{"formula": "tetragonal NbTiCaBaO6", "sg": "P4mm", "xc": "r2SCAN", "remark": "doubtful: it includes the strain energy of another functional's geometry", "enthalpy of mixing ΔH_mix from the P4/mmm end members Ba2TiNbO6 and Ca2TiNbO6 [meV per atom]": -0.650}